With DFT (r2SCAN), we obtain for Ag3BiSe3 (R3c) (temperature: 300, doping: 20) a complexity factor with 10²⁰ electrons per cm³ at 300 K of 2.7, a ratio of the best axis's peak power factor with electrons at 300 K to the worst axis's at that doping of 1.4, a complexity factor with 10²⁰ holes per cm³ at 300 K of 0.9 and a ratio of the best axis's peak power factor with holes at 300 K to the worst axis's at that doping of 2.1.